First-principles data

- CdCu3O4 (Pm-3n): r2SCAN+U enthalpy of formation -0.88 eV atom⁻¹
- stannite Cu2HgSiTe4 (I-42m): DFT (r2SCAN) density 6.43 g cm⁻³, signed distance to the hull of all other phases (positive above) 0 meV per atom, cohesive energy 2.90 eV atom⁻¹ [observed: density 6.551 g/cm³ (stannite, 300 K, X-ray)]
- Ho3S2 (R-3m), (0001) surface: DFT (r2SCAN) workfunction 3.67 eV
- C4NiSc3 (Immm): DFT (r2SCAN) net magnetic moment μ 0.00 μB per atom
- AgMg2InS4 (Pmn21), temperature: 300: DFT (r2SCAN) lattice contribution to the thermal conductivity at room temperature, maximized over direction (Boltzmann equation, r2SCAN functional) 2.96 W/(m·K), κ_L (avg., isotopically pure, 300 K, r2SCAN-BTE) 2.58 W/(m·K), Γ_4ph/Γ_total of heat-carrying phonons at room temperature (r2SCAN, BTE) 21.0 %, thermal-conductivity-weighted median phonon mean free path at room temperature from r2SCAN BTE calculations 86.1 nm, a-axis lattice thermal conductivity at room temperature (r2SCAN, phonon BTE) 2.96 W/(m·K), lattice thermal conductivity along the b axis at room temperature (BTE, r2SCAN) 2.16 W/(m·K)
- HgMgTe2 (R3m): DFT (r2SCAN) lattice contribution to the thermal conductivity at room temperature, maximized over direction (Boltzmann equation, r2SCAN functional) 2.01 W/(m·K), κ_L (avg., isotopically pure, 300 K, r2SCAN-BTE) 1.80 W/(m·K), Γ_4ph/Γ_total of heat-carrying phonons at room temperature (r2SCAN, BTE) 31.1 %, thermal-conductivity-weighted median phonon mean free path at room temperature from r2SCAN BTE calculations 22.6 nm, a-axis lattice thermal conductivity at room temperature (r2SCAN, phonon BTE) 2.01 W/(m·K), lattice thermal conductivity along the b axis at room temperature (BTE, r2SCAN) 2.01 W/(m·K)
- BaGa2Rh3 (P6/mmm): DFT (r2SCAN) net magnetic moment μ 0.00 μB per atom
- Cr6Ge6Tb (Amm2): DFT (r2SCAN) volume 15.8 Å³ per atom
- B3Nb2 (Cmcm): DFT (r2SCAN) hyperbolic window width ΔE 0.00 eV, C* 3, CIE 1976 lightness (L*) 78.5, a* 0.00, b* (yellowness/blueness) 3, minimum plasma frequency over polarization directions 4.81 eV
- MgHg4Te5 (I-4), (110) surface: DFT (r2SCAN) surface energy 0.24 J/m²
- half-Heusler RuSbTa: derived from AMSET without the carriers' screening of phonons (r2SCAN's bands fitted to HSE06's, with spin-orbit coupling), and from the phonons' Boltzmann equation (r2SCAN) figure of merit zT at 600 K and optimal hole doping, with κ_l scaled from its 300 K value 0.3
- GaPd8Sn2 (P4/mmm): DFT (r2SCAN) net magnetic moment μ 0.00 μB per atom
- α-Fe6Ga5, (31-1) surface plane: DFT (r2SCAN) surface energy 1.74 J/m²
- Al2Cu5Pd (P4/mmm): DFT (r2SCAN) enthalpy of formation -0.29 eV atom⁻¹
- Bi4MgTe7 (P-3m1): HSE06+D3 enthalpy of formation -0.38 eV atom⁻¹
- La3Ni4Ge4 (Immm): DFT (PBEsol) electrical resistivity at 300 K 84.3 uOhm cm
- Hf2O6Ti (Pbcn), temperature: 300: DFT (r2SCAN) lattice contribution to the thermal conductivity at room temperature, maximized over direction (Boltzmann equation, r2SCAN functional) 4.48 W/(m·K), κ_L (avg., isotopically pure, 300 K, r2SCAN-BTE) 3.88 W/(m·K), Γ_4ph/Γ_total of heat-carrying phonons at room temperature (r2SCAN, BTE) 4.0 %, thermal-conductivity-weighted median phonon mean free path at room temperature from r2SCAN BTE calculations 21.2 nm, a-axis lattice thermal conductivity at room temperature (r2SCAN, phonon BTE) 4.42 W/(m·K), lattice thermal conductivity along the b axis at room temperature (BTE, r2SCAN) 2.61 W/(m·K)
- Ga2SbSe4 (P4/nnc), temperature: 900, bands: hse06, carriers: holes, doping: 19: AMSET without the carriers' screening of phonons (r2SCAN's bands fitted to HSE06's, with spin-orbit coupling) AMSET hole drift mobility at T = 900 K 1 cm2/V·s, AMSET-calculated p-type mobility at 900 K along the axis with the second-highest mobility 1 cm2/V·s, relative contribution of polar optical phonons to hole scattering in the pure crystal at 900 K 97 %, 1/τ_POP (holes, pure crystal, 900 K) 576.1 per ps, hole drift mobility μ computed using AMSET at a carrier density of 10¹⁹ cm⁻³ and 900 K 1 cm2/V·s, σ (p = 10¹⁹ cm⁻³, 900 K, AMSET) 1 S/cm
- Ca2Si2Sb3P (C2): r2SCANh clamped-ion dielectric permittivity ε(∞) 10.19, lowest zone-center optical phonon frequency 32 1/cm, maximum phonon frequency ω_max at Γ (with NAC) 486 1/cm
- BiSbTe3 (P2/m): strained cells' stresses (r2SCAN+rVV10) longitudinal modulus M passed to AMSET 55 GPa
- CdH4O4P2 (C2/c): r2SCAN, of the electrons alone, at long wavelengths double refraction 0.046, refractive index 1.652
- O4SbV (I41md): DFT (r2SCAN) largest site-resolved magnetic moment 1.51 Bohr magnetons, saturation magnetic polarisation J_s 0.35 T, energy of the lowest non-ferromagnetic order relative to the ferromagnetic state 2 meV per magnetic atom
- Ni2NbGa (P63/mmc), (11-20) surface: DFT (r2SCAN) surface energy 2.32 J/m²
- As2BaPt (Cmcm): r2SCAN+rVV10 density 8.65 g cm⁻³, signed distance to the hull of all other phases (positive above) 13 meV per atom, cohesive energy 4.60 eV atom⁻¹, D(E_F) 0.31 per eV per atom
- AgGaSnSe4 (I-4): r2SCAN+rVV10 net magnetic moment μ 0.00 μB per atom
- SrCu2Sb2 (P4/nmm): r2SCAN+rVV10 enthalpy of formation -0.51 eV atom⁻¹
- Ca2GdO6Ru (P21/c): DFT (r2SCAN) bulk modulus B 149 GPa
- Rb2Te2 (P-62m), (0001) surface plane: r2SCAN+rVV10 surface energy 0.29 J/m²
- CaCu2O8V2 (P-1): r2SCAN+U (remark: the magnetic order is undecided) largest site-resolved magnetic moment 0.73 Bohr magnetons, saturation magnetic polarisation J_s 0.00 T, energy of the lowest non-ferromagnetic order relative to the ferromagnetic state -2 meV per magnetic atom
- FeN (F-43m): DFT (r2SCAN) enthalpy of formation -0.16 eV atom⁻¹
- Mo2S3Te (P3m1), (01-11) surface plane: r2SCAN+rVV10 (remark: may be polar) surface energy 1.14 J/m²
- B2Ir5Mg2Ni (P4/mbm): DFT (r2SCAN) (remark: the magnetic order is undecided) largest site-resolved magnetic moment 0.83 Bohr magnetons, saturation magnetic polarisation J_s 0.00 T, abs((N_↑ − N_↓)/(N_↑ + N_↓)) at E_F 0.00 %, energy of the lowest non-ferromagnetic order relative to the ferromagnetic state -1 meV per magnetic atom